Calculated properties

r²SCAN predicts that Sr2(BH4)3F (Cmcm, no. 63) has a volumetric mass density of 2.04 g/cc and an energy of cohesion of 3.55 eV atom⁻¹.
r²SCAN predicts that LiN3 (R-3m, no. 166) has a volumetric mass density of 1.86 g/cc, an energy relative to competing phases of 56 meV atom⁻¹ and an energy of cohesion of 4.14 eV atom⁻¹. Experiment gives LiN3 (monoclinic, C2/m) a density of 1.83 g/cm³.
r²SCAN+U predicts that Mn2PtO6 (P42/mnm) has a volumetric mass density of 7.57 g/cc.
r²SCAN gives Li2CoO3 (C2/m, no. 12) a volumetric mass density of 4.22 g/cc, an energy relative to competing phases of -18 meV atom⁻¹ and an energy of cohesion of 4.48 eV atom⁻¹.
PBE gives Hf3N4 (R-3) a volumetric mass density of 7.88 g/cc, an energy relative to competing phases of 416 meV atom⁻¹ and an energy of cohesion of 6.93 eV atom⁻¹. Experimentally, Hf3N4 (cubic (c-Hf3N4), I-43d) has a density of 13.06 g/cm³.
r²SCAN gives MnFeO3 (Cm, no. 8) a volumetric mass density of 4.04 g/cc, an energy relative to competing phases of 90 meV atom⁻¹ and an energy of cohesion of 5.07 eV atom⁻¹. When MnFeO3 (bixbyite, Ia-3) is measured, the density is 5.032 g/cm³ (X-ray).
vdW-DF-cx predicts that BiTeI (P3m1, no. 156) has a volumetric mass density of 6.88 g/cc and an energy relative to competing phases of -30 meV atom⁻¹. As measured, it has a density of 6.91 g/cm³ (experimental density).
r²SCAN+U+rVV10 predicts that Li2Si2O5 (Ccc2) has a volumetric mass density of 2.48 g/cc. When Li2Si2O5 (Ccc2) is measured, the density is 2.454 g/cm³ (orthorhombic).
r²SCAN predicts that FePd2Te2 (P2_1/m, no. 11) has a volumetric mass density of 8.38 g/cc, an energy relative to competing phases of 42 meV atom⁻¹, an energy of cohesion of 3.74 eV atom⁻¹ and a total DOS at the Fermi energy of 0.45 per eV per atom.
r²SCAN+rVV10 predicts that Ba3CeS7 (Imm2) has a volumetric mass density of 4.25 g/cc, an energy relative to competing phases of 6 meV atom⁻¹ and an energy of cohesion of 4.93 eV atom⁻¹.
PBEsol predicts that W3MnB4 (Imm2, no. 44) has a volumetric mass density of 13.80 g/cc and a total DOS at the Fermi energy of 0.30 per eV per atom.
PBE+U gives BiCrO3 (C2) a volumetric mass density of 6.58 g/cc. As measured, BiCrO3 (perovskite, C2/c) has a density of 8.715 g/cm³ (from unit-cell volume).